BiKO3(11-20) surface (space group R-3c), 6.0-Å-thick slab by DFT (PBE) => electron affinity 5.51 eV
CdPbSeTe(11-20) surface (space group R3m), 4.4-Å-thick slab by WC => electron affinity 3.30 eV
CsCl-type CsBr (space group Pm-3m), (110) surface, 6.0 Å film by r²SCAN+D3(BJ) => electron affinity 0.75 eV
MgAgAs-type GePtTi(110) surface, 10.5-Å-thick slab by r2SCAN meta-GGA => electron affinity 4.27 eV
As4Ga3In(010) surface (space group Cm), 6.2-Å-thick slab by DFT (PBEsol) => electron affinity 4.31 eV
BiSb3S3Te3 (space group Cm), sheet, 2 layers by DFT-LDA (remark: doubtful) => electron affinity 4.41 eV
HfO2(001) surface (space group Pbca), 10.2-Å-thick slab by DFT (PBEsol) => electron affinity 3.55 eV; vs experiment: HfO2 (phase not stated): electron affinity = 2.5 eV
Pb3SSe2(001) surface (space group Immm), 19.6-Å-thick slab by r2SCAN meta-GGA => electron affinity 4.10 eV
As2GaIn(11-20) surface (space group P3m1), 8.3-Å-thick slab by LAK => electron affinity 3.68 eV
GeSi5(11-20) surface (space group P3m1), 5.8-Å-thick slab passivated with hydrogen by HSE06@PBE => electron affinity 3.06 eV
cristobalite O2Si(001) surface (space group P41212), 8.9-Å-thick slab by DFT (PBE) => electron affinity 4.51 eV; vs experiment: O2Si (amorphous): electron affinity = 0.9 eV (298 K)
Al4PAsSb2 (space group Cm), (010) surface, 10.4 Å film by DFT-LDA => electron affinity 4.50 eV
BP, Ge_B center in a sheet, 1 in every 16 substituted by optB86b-vdW (remark: doubtful) => electron affinity 5.09 eV
Ge2SeSnTe2(11-20) surface (space group P3m1), 6.3-Å-thick slab by DFT (PBE) => electron affinity 4.01 eV
TiGe2O6 (space group C2), (001) surface, 17.6 Å film by LDA+U => electron affinity 4.61 eV
Bi2Sb2SeTe5, neutral Se-on-Te antisite (next to 1 Bi and 2 Sb) in a sheet, 20-atom cell by DFT (PBE) (remark: doubtful) => electron affinity 4.67 eV
AlCu2InO4(11-20) surface (space group P-3m1), 4.7-Å-thick slab by HSE06 hybrid DFT => electron affinity 3.74 eV
cubic Cs2I6Zr(111) surface, 20.0-Å-thick slab by r2SCAN meta-GGA => electron affinity 3.70 eV
BN (space group P-6m2), freestanding sheet, 3-layer by DFT-LDA => electron affinity 1.79 eV; vs experiment: BN (cubic, F-43m): electron affinity = -0.3 eV
InSb-I(110) surface, 9.4-Å-thick slab by DFT (PBE) => electron affinity 3.87 eV; vs experiment: electron affinity = 4.59 eV (single crystal, (110) face, photoelectric threshold minus gap)
In2GaAs2Sb (space group Imm2), (010) surface, 6.5 Å film by SCAN => electron affinity 4.24 eV
BiSbSeTe2 (space group R3m), freestanding sheet, 2-layer by r2SCAN meta-GGA (remark: doubtful) => electron affinity 4.32 eV
wurtzite InN(10-10) surface (space group P63mc), 12.3-Å-thick slab by DFT (PBE) => electron affinity 4.88 eV; vs experiment: InN (P63mc): electron affinity = 5.7 eV
cubic AsB(110) surface, 10.2-Å-thick slab by r2SCAN meta-GGA => electron affinity 4.70 eV